Calculated properties

formula & space group & system & functional & result & lab value \\
\hline
PdAgGa$_2$ & C2/m, No. 12 & - & r²SCAN & formation energy from the elements -0.31 eV/atom & - \\
TaVO3F4 & P3m1 & - & r²SCAN & compression modulus 27 GPa & - \\
Cu$_4$VO$_4$ & C2/m, No. 12 & - & r2SCAN+U & atomic volume 12.1 Å^3/atom & - \\
Ba$_3$CS & P$\bar{1}$, No. 2 & compare: mixture & PBEsol against the same mixture relaxed again & PBEsol energy relative to the mixture of competing phases 46 meV/atom & - \\
Zn$_6$Mn$_2$As$_2$Te$_5$ & P4$_2$/nmc, No. 137 & - & r2SCAN+rVV10 & largest site-resolved magnetic moment 3.99 Bohr magnetons; magnetic polarization J 0.00 T; E(lowest non-FM order) − E(FM) -419 meV per magnetic atom & - \\
Cu$_3$Nb$_2$N$_3$S & Pc, No. 7 & - & r2SCAN+rVV10 & crystal density 6.75 g/cm^3; energy relative to competing phases 168 meV/atom; cohesive energy 5.40 eV/atom & - \\
Ti2SnO6 & P42/mnm & - & r2SCAN+rVV10 & atomic volume 10.9 Å^3/atom & - \\
Nb$_3$VSe$_8$ & R3m, No. 160 & - & r2SCAN+rVV10 & crystal density 6.01 g/cm^3; energy relative to competing phases 8 meV/atom; cohesive energy 4.87 eV/atom; Fermi-level density of states 0.23 per eV per atom & - \\
Au$_2$GeMoO$_6$ & P$\bar{1}$, No. 2 & - & r²SCAN & atomic volume 14.6 Å^3/atom & - \\
Sc2CBr2 & P-3m1 & - & r²SCAN & crystal density 4.21 g/cm^3; energy relative to competing phases -58 meV/atom; cohesive energy 5.17 eV/atom & - \\
patronite vanadium tetrasulfide & - & - & HSE & calculated direct gap E$_g$^dir 2.63 eV & band gap = 1.0 eV (approximate) \\
Sr$_3$LaWN$_5$ & Pna2$_1$, No. 33 & - & r²SCAN & crystal density 6.02 g/cm^3; energy relative to competing phases 41 meV/atom; cohesive energy 5.33 eV/atom & - \\
YGa$_3$N$_4$ & I$\bar{4}$2m, No. 121 & - & r²SCAN & calculated direct gap E$_g$^dir 2.41 eV & - \\
ScRuSn$_2$ & Cmce, No. 64 & - & r²SCAN & magnetization M 0.00 μB per atom & - \\
Mg$_3$BiAs$_2$P & Pnma, No. 62 & - & r2SCAN+rVV10 & magnetization M 0.00 μB per atom & - \\
ilmenite-type CuVO$_3$ & R$\bar{3}$, No. 148 & - & r2SCAN+U+rVV10 & calculated bandgap energy 1.04 eV & - \\
W$_3$Ge$_2$ & P2$_1$/m, No. 11 & spin-restricted & r²SCAN & atomic volume 18.5 Å^3/atom & - \\
Ca$_4$NiO$_5$ & Pmma, No. 51 & - & LDA+U, by the generalised Bloch theorem & E(lowest collinear) − E(spin spiral) via the generalized Bloch theorem 0.6 meV per magnetic atom & - \\
FePdSnGeS$_4$ & P2$_1$, No. 4 & - & r2SCAN+rVV10 & calculated bandgap energy 0.49 eV & - \\
Nb10Ge11 & C2 & - & the learned potential PET-MAD, at its own relaxed structure and not DFT's & volume V after geometry optimisation with a machine-learned force field 16.70 Å^3/atom; MLIP formation energy (MLIP-relaxed structures) -0.276 eV/atom; ML-potential decomposition energy (negative if stable, all structures relaxed with the same potential) 162 meV/atom & - \\
Nb3MnP4 & P-6m2 & - & r2SCAN+rVV10 & calculated bandgap energy 0.00 eV & - \\
BiMoSbSe$_5$ & P$\bar{1}$, No. 2 & - & r2SCAN+rVV10 & formation energy from the elements -0.47 eV/atom & - \\
Cu$_3$GaO$_6$ & P$\bar{3}$m1, No. 164 & - & r²SCAN & crystal density 5.81 g/cm^3; cohesive energy 4.01 eV/atom & - \\
Ca$_6$Ti$_5$VN$_{12}$(010) & Pmm2, No. 25 & - & r²SCAN & specific surface energy 1.27 J/m2 & - \\